Calculated properties

| Compound | Symmetry | System | Method | Remark | E_surf [J/m2] |
|---|---|---|---|---|---|
| PuIn | P4/mmm | (110) surface, 13.2 Å film | PET-OMat-S (machine-learned potential) | - | 0.9 |
| CdSnCl6(11-20) surface | R-3 | slab thickness = 9.4 Å | DFT-HSE06 | - | 0.2 |
| silver thioarsenate(100) surface | I-42m | slab thickness = 8.4 Å | optPBE-vdW | doubtful: it includes the strain energy of another functional's geometry | 0.4 |
| MgS2(001) surface | Pa-3 | slab thickness = 12.1 Å | DFT-PBEsol | - | 0.5 |
| Zr3NbN3(001) surface | Cmcm | slab thickness = 6.9 Å | PET-OMat-S (machine-learned potential) | - | 1.4 |
| suredaite (PbSnS3) | - | (010) surface, slab thickness = 3.9 Å | PET-OMat-S (machine-learned potential) | - | 0.1 |
| InSn3(100) surface | I4/mmm | slab thickness = 7.0 Å | PET-MAD-S 1.6 (machine-learned potential) | - | 0.4 |
| TiAlN2(11-20) surface | R-3m | slab thickness = 7.2 Å | MACE-MPA-0 (machine-learned potential) | - | 2.3 |
| NaMg2AlS4(100) surface | I-42m | slab thickness = 15.0 Å | BLYP | doubtful: it includes the strain energy of another functional's geometry | 0.6 |
| SrCuGa2Al(100) surface | I-4m2 | slab thickness = 4.2 Å | DFT-r2SCAN | - | 1.0 |
| W3Mo | P4/nmm | (100) surface, 7.9 Å film | SevenNet-l3i5 (machine-learned potential) | - | 4.8 |
| LaRhNiSnSb(100) surface | P4/nmm | slab thickness = 6.6 Å | SevenNet-l3i5 (machine-learned potential) | - | 0.9 |
| Mg2Ag3In(10-10) surface | P-3m1 | slab thickness = 16.2 Å | DFT-PBEsol | - | 1.0 |
| alpha-magnesium sesquicarbide(001) surface | - | slab thickness = 5.6 Å | AM05 | doubtful: it includes the strain energy of another functional's geometry | 1.1 |
| SrSeO4 | P21/c | (001) surface, 6.9 Å film | MACE-MPA-0 (machine-learned potential) | - | 0.4 |
| Cs2SnZn2Te4(010) surface | C2/m | slab thickness = 4.5 Å | DFT-r2SCAN | - | 0.2 |
| WCo(11-20) surface | R-3m | slab thickness = 5.4 Å | DFT-HSE06 | doubtful: it includes the strain energy of another functional's geometry | 2.8 |
| Zn2Cr3O8(100) surface | C2/m | slab thickness = 4.7 Å | MACE-MPA-0 (machine-learned potential) | - | 0.6 |
| ZrTiSn(001) surface | P4/nmm | slab thickness = 7.7 Å | DFT-HSE06 | doubtful: it includes the strain energy of another functional's geometry | 1.2 |
| Ir5Co(10-10) surface | P-62m | slab thickness = 8.1 Å | DFT-PBEsol | not the ground state | 3.3 |
| Fe2Ni3Cu(110) surface | P4/mmm | slab thickness = 3.5 Å | DFT-HSE06 | doubtful: it includes the strain energy of another functional's geometry | 1.8 |
| Fe4CoPt2Ni(110) surface | P4mm | slab thickness = 3.8 Å | DFT-PBEsol | - | 2.5 |
| Ni2CuAl(100) surface | I4/mmm | slab thickness = 7.4 Å | mBEEF | doubtful: it includes the strain energy of another functional's geometry | 2.1 |
| MgZn2F6(10-10) surface | P-31m | slab thickness = 13.3 Å | SevenNet-0 (machine-learned potential) | - | 0.6 |